Calculated properties

formula & space group & system & method & remark & result \\
\hline
wurtzite GaN & P63mc & Sn on Ga's site next to a vacancy of Ga, net spin 3 μB at charge +1 and 2 μB at charge 0 & r2SCAN meta-GGA & the spin is unsure; such energies were too low in their lab check & classical (Franck-Condon) emission energy for radiative electron capture at charge +1 1.60 eV; vertical optical ionization energy, hole to the valence band, initial charge state +1 0.77 eV \\
β-Ga2O3 & C2/m & vacancy of Ga, on the Ga site with 4 O neighbours at a mean 1.84 Å, net spin 2 μB at charge -1 and 1 μB at charge -2, in a metastable form at charge -1 & r2SCAN meta-GGA & one charge is never the lowest (negative U); such energies were too low in their lab check & classical (Franck-Condon) emission energy for radiative electron capture at charge -1 1.29 eV \\
monoclinic ZrO2 & - & Rh_Zr, M_tot = 2 μ_B at q = +1, M_tot = 1 μ_B at q = 0 & DD-r2SCAN & such values missed their lab check & classical (Franck-Condon) emission energy for radiative electron capture at charge +1 3.75 eV; E_abs for electron photoemission to the conduction band from q = 0 (vertical) 5.45 eV \\
4H-SiC & - & Ir_i, M_tot = 1 μ_B at q = +2, M_tot = 0 μ_B at q = +1, metastable state at q = +1 & DD-r2SCAN & one charge is never the lowest (negative U); a lower electronic state was found; such values missed their lab check & classical (Franck-Condon) emission energy for radiative electron capture at charge +2 1.05 eV; E_abs for electron photoemission to the conduction band from q = +1 (vertical) 2.50 eV; vertical PL energy, valence band hole captured by the defect at q = +1 1.01 eV; vertical optical ionization energy, hole to the valence band, initial charge state +2 2.45 eV \\
c-Si & - & Zn_Si, M_tot = 2 μ_B at q = 0, M_tot = 1 μ_B at q = -1 & r2SCAN meta-GGA & the spin is unsure; such energies were too low in their lab check & classical (Franck-Condon) emission energy for radiative electron capture at charge 0 0.53 eV; E_abs for electron photoemission to the conduction band from q = -1 (vertical) 0.61 eV; vertical PL energy, valence band hole captured by the defect at q = -1 0.16 eV; vertical optical ionization energy, hole to the valence band, initial charge state 0 0.24 eV \\
low quartz (SiO2) & - & C_O, M_tot = 2 μ_B at q = 0, M_tot = 1 μ_B at q = -1 & HISS & such values missed their lab check & classical (Franck-Condon) emission energy for radiative electron capture at charge 0 1.67 eV; E_abs for electron photoemission to the conduction band from q = -1 (vertical) 4.35 eV; vertical PL energy, valence band hole captured by the defect at q = -1 4.63 eV; vertical optical ionization energy, hole to the valence band, initial charge state 0 7.31 eV \\
monoclinic HfO2 & P21/c & interstitial Ru, net spin 0 μB at charge 0 and 1 μB at charge -1, in a metastable form at charge 0 & DD-r2SCAN & a lower electronic state was found; one charge is never the lowest (negative U); the host also self-traps holes; such values missed their lab check & vertical PL energy, valence band hole captured by the defect at q = -1 3.26 eV; vertical optical ionization energy, hole to the valence band, initial charge state 0 6.47 eV \\
β-Si3N4 & P6_3/m & Fe_i, M_tot = 2 μ_B at q = 0, M_tot = 3 μ_B at q = -1, metastable state at q = 0 & HSE06 hybrid DFT & a lower electronic state was found; such energies were too low in their lab check & classical (Franck-Condon) emission energy for radiative electron capture at charge 0 2.16 eV; E_abs for electron photoemission to the conduction band from q = -1 (vertical) 4.04 eV; vertical PL energy, valence band hole captured by the defect at q = -1 1.72 eV; vertical optical ionization energy, hole to the valence band, initial charge state 0 3.60 eV \\
alpha-Al2O3 & - & Os_Al, M_tot = 3 μ_B at q = +2, M_tot = 2 μ_B at q = +1 & DD-r2SCAN & such values missed their lab check & classical (Franck-Condon) emission energy for radiative electron capture at charge +2 5.86 eV; E_abs for electron photoemission to the conduction band from q = +1 (vertical) 8.09 eV; vertical PL energy, valence band hole captured by the defect at q = +1 2.06 eV; vertical optical ionization energy, hole to the valence band, initial charge state +2 4.29 eV \\
alpha-Ge & - & N_Ge–V_Ge complex, M_tot = 1 μ_B at q = 0, M_tot = 0 μ_B at q = -1 & DD-r2SCAN & the spin is unsure; a lower electronic state was found; depends on the cell's size; such values missed their lab check & classical (Franck-Condon) emission energy for radiative electron capture at charge 0 0.43 eV; E_abs for electron photoemission to the conduction band from q = -1 (vertical) 0.63 eV; vertical PL energy, valence band hole captured by the defect at q = -1 0.07 eV; vertical optical ionization energy, hole to the valence band, initial charge state 0 0.27 eV \\
zinc-blende GaAs & F-43m & Ru_Ga, M_tot = 0 μ_B at q = +1, M_tot = 1 μ_B at q = 0 & DD-r2SCAN & such values missed their lab check & classical (Franck-Condon) emission energy for radiative electron capture at charge +1 0.56 eV; E_abs for electron photoemission to the conduction band from q = 0 (vertical) 0.87 eV; vertical PL energy, valence band hole captured by the defect at q = 0 0.48 eV; vertical optical ionization energy, hole to the valence band, initial charge state +1 0.79 eV \\
InGaZnO4 & P2/m & vacancy of Zn, with its cations ordered, net spin 1 μB at charge +1 and 0 μB at charge 0 & r2SCAN meta-GGA & one charge is never the lowest (negative U); such energies were too low in their lab check & classical (Franck-Condon) emission energy for radiative electron capture at charge +1 0.19 eV; vertical optical ionization energy, hole to the valence band, initial charge state +1 1.60 eV \\